DFT results

r2SCAN+rVV10 gives Cr2 Mn1 Te6 in C2/m a compression modulus of 36 GPa.